Ba2Au3Zn5 (space group Ibam) by r2SCAN → electronic density of states N(E_F) with SO coupling 0.46 per eV per atom
Fr3Ge2Cl7 (space group I4/mmm) by r2SCAN+rVV10 shifted to the HSE06 gap → n(0) 2.12, clamped-ion dielectric permittivity ε(∞) 4.49, 589 nm refractive index 2.32, long-wavelength birefringence 0.173, birefringence at 589 nm 0.313, photon energy at which the direct absorption coefficient reaches 1 μm⁻¹ 1.88 eV
RbCrP2O5S2 (space group C2) by r2SCAN shifted to the HSE06 gap → n(0) 1.75, clamped-ion dielectric permittivity ε(∞) 3.05, 589 nm refractive index 1.78, long-wavelength birefringence 0.090, birefringence at 589 nm 0.113, constringence 28
CuGe2SiAs4 (space group Fmm2) by r2SCAN → density of states at the Fermi energy 0.24 per eV per atom
SrMn2F6 (space group P-31m) by HSE06 → computed direct gap E_g^dir 4.86 eV
Ca2MgAsP (space group Cmc2_1) by r2SCAN → number of 4s electrons per arsenic atom in filled states 1.8, mean energy of the filled arsenic 4s states measured from the valence band edge -9.71 eV, number of 4p electrons per arsenic atom in filled states 5.0, mean energy of the filled arsenic 4p states measured from the valence band edge -1.46 eV, number of 3p electrons per phosphorus atom in filled states 5.0, mean energy of the filled phosphorus 3p states measured from the valence band edge -1.58 eV
YPTe (space group Pnma) by r2SCAN → unscreened plasma frequency 0.36 eV, rms Fermi velocity ⟨v_F²⟩^(1/2) 2.87 ×10⁵ m/s, smallest intraband plasma frequency 0.30 eV, maximum plasma energy ħω_p 0.40 eV
Lu3Os (space group Pnma) by r2SCAN → C44 32.8 GPa, C55 47.1 GPa, C66 46.3 GPa